Within revTPSS, the Mn-Co-Ga compound Mn3Co3Ga2 (P-4m2, #115) is found to have a magnetization M of 1.62 μ_B/atom.